According to OFR2, Co₃Ga (Pm3̄m) ((001) plane strained biaxially by -2%) has a net magnetic moment of 1.02 μB per atom.
At the SevenNet-l3i5 (machine-learned potential) level, NbSnAs (P4/nmm) shows a formation energy of -0.21 eV per atom.
According to HSE06, AgInSnTe₄ (I4̄) has a calculated smallest direct gap of 1.372 eV and a hole mass (harmonic mean over directions) of 0.246 m_e.
At the r2SCAN level, Fe₃Pt₂PdNi₆ (Pmm2) (under an applied pressure of 10 GPa) shows a density of states within about 0.4 eV of the Fermi level of 0.649 states/eV per atom, a spin polarisation near the Fermi level of -57.10 % and a largest spin moment on one atom of 3.283 μB.